Simulation summary

NbPtCu2 (space group P4/mmm) was studied in DFT (r2SCAN), where its mass density equals 11.95 g/cm^3, its mean nearest-neighbor separation equals 2.658 Å, its lattice parameter along the a axis equals 3.760 Å, its c lattice constant equals 4.079 Å and its average distance from the Nb site to its 12 nearest neighbors equals 2.735 Å. ordered Mg0.5Cd0.25Hg0.25S0.75Se0.25 (space group Pm) was studied in hybrid DFT (HSE06), where its mass density equals 4.456 g/cm^3, its mean nearest-neighbor separation equals 2.498 Å, its lattice parameter along the a axis equals 6.740 Å, its lattice constant b equals 4.149 Å, its c lattice constant equals 7.152 Å and its β (conventional cell) equals 90.12 deg. Within DFT (r2SCAN), Cd3Al2Te6 (space group R3) is found to have a mass density of 5.059 g/cm^3, a mean nearest-neighbor separation of 2.683 Å, a lattice parameter along the a axis of 7.786 Å, a c lattice constant of 21.70 Å and an average distance from the Cd site to its 4 nearest neighbors of 2.830 Å. Within DFT (r2SCAN), Mg2AuAl3 (space group R-3m) is found to have a mass density of 5.048 g/cm^3, a mean nearest-neighbor separation of 2.819 Å, a lattice parameter along the a axis of 5.340 Å, a c lattice constant of 13.05 Å and an average distance from the Au site to its 6 nearest neighbors of 2.666 Å. Within DFT (r2SCAN), ScPb (space group Cmcm) is found to have a mass density of 8.319 g/cm^3, a mean nearest-neighbor separation of 2.981 Å, a lattice parameter along the a axis of 4.260 Å, a lattice constant b of 11.11 Å, a c lattice constant of 4.255 Å and an average distance from the Pb site to its 9 nearest neighbors of 3.126 Å. Within DFT (r2SCAN), SrAlB2O6 (space group R-3) is found to have a mass density of 3.556 g/cm^3, a mean nearest-neighbor separation of 1.542 Å, a lattice parameter along the a axis of 4.883 Å, a c lattice constant of 15.76 Å and an average distance from the Al site to its 6 nearest neighbors of 1.882 Å. Au3AsSe4 (space group P-43m) was studied in DFT (r2SCAN), where its mass density equals 9.083 g/cm^3, its mean nearest-neighbor separation equals 2.648 Å, its lattice parameter along the a axis equals 5.641 Å and its average distance from the As site to its 4 nearest neighbors equals 2.820 Å. CrC2 (space group P6/mmm) was studied in DFT (r2SCAN) (remark: not the ground state), where its mass density equals 5.235 g/cm^3, its mean nearest-neighbor separation equals 1.841 Å, its lattice parameter along the a axis equals 2.563 Å, its c lattice constant equals 4.239 Å and its average distance from the C site to its 3 nearest neighbors equals 1.480 Å. AgInTe2 (space group P-4m2) was studied in DFT (r2SCAN), where its mass density equals 5.836 g/cm^3, its mean nearest-neighbor separation equals 2.793 Å, its lattice parameter along the a axis equals 4.547 Å, its c lattice constant equals 6.577 Å and its average distance from the Ag site to its 4 nearest neighbors equals 2.780 Å. When AgInTe2 (chalcopyrite, I-42d) is measured, the density is 6.12 g/cm³ (X-ray). Mo3As (space group Pm-3n) was studied in DFT (r2SCAN), where its mass density equals 10.01 g/cm^3, its mean nearest-neighbor separation equals 2.541 Å, its lattice parameter along the a axis equals 4.937 Å and its average distance from the Mo site to its 14 nearest neighbors equals 2.869 Å. AgCuHgSiTe4 (space group I-4) was studied in DFT (r2SCAN), where its mass density equals 6.360 g/cm^3, its mean nearest-neighbor separation equals 2.621 Å, its lattice parameter along the a axis equals 6.278 Å, its c lattice constant equals 12.06 Å and its average distance from the Hg site to its 4 nearest neighbors equals 2.881 Å. Within hybrid DFT (HSE06), BeMg3Se4 (space group R3m) is found to have a mass density of 3.445 g/cm^3, a mean nearest-neighbor separation of 2.440 Å, a lattice parameter along the a axis of 4.055 Å, a c lattice constant of 40.40 Å and an average distance from the Mg site to its 4 nearest neighbors of 2.542 Å. Within DFT (r2SCAN), KHO (space group Cmc21) is found to have a mass density of 2.286 g/cm^3, a mean nearest-neighbor separation of 1.538 Å, a lattice parameter along the a axis of 3.923 Å, a lattice constant b of 10.48 Å, a c lattice constant of 3.966 Å and an average distance from the K site to its 11 nearest neighbors of 2.837 Å. In the lab, KHO (α, P21/m) shows a density of 2.12 g/cm³ (298 K). Within DFT (r2SCAN), Ti2PdRhZn2In2 (space group P-4m2) is found to have a mass density of 8.583 g/cm^3, a mean nearest-neighbor separation of 2.737 Å, a lattice parameter along the a axis of 4.505 Å, a c lattice constant of 6.344 Å and an average distance from the Rh site to its 8 nearest neighbors of 2.744 Å. MgScTi (space group I4mm) was studied in DFT (r2SCAN), where its mass density equals 3.061 g/cm^3, its mean nearest-neighbor separation equals 2.996 Å, its lattice parameter along the a axis equals 3.131 Å, its c lattice constant equals 12.96 Å and its average distance from the Ti site to its 12 nearest neighbors equals 3.052 Å. OsGa (space group Pm-3m) was studied in DFT (r2SCAN), where its mass density equals 15.70 g/cm^3, its mean nearest-neighbor separation equals 2.614 Å, its lattice parameter along the a axis equals 3.018 Å and its average distance from the Os site to its 8 nearest neighbors equals 2.614 Å.